Computed values

1. W3MoSe4S4 [P-6m2]: r2SCAN + SOC SOC-induced valence-band spin splitting 440 meV, conduction-band spin splitting 3 meV
2. Rb3DyTa2O8 [P-3m1]: r2SCAN shifted to the HSE06 gap (remark: 4f levels left out) photon energy hν at the 1 per micron onset of direct absorption 6.21 eV, theoretical blueshift of the absorption onset from the bandgap 0.33 eV, photon energy hν at the 10 per micron onset of direct absorption 6.76 eV, direct-transition absorption coefficient α(589 nm) 0.00 per μm, photovoltaic efficiency limit of a 0.5 μm film from direct optical transitions 0.0 %
3. Li3Hg [Fm-3m]: DFT (r2SCAN) Hg 5d PDOS at EF (states/eV/Hg atom) 0.011
4. NaSrAcCl6 [P42nm]: r2SCAN+rVV10 E_above_hull 110 meV atom⁻¹, cohesive energy (E_coh) 4.30 eV atom⁻¹, crystal density 3.17 g/cm³, energy of formation including the spin-orbit interaction -2.659 eV atom⁻¹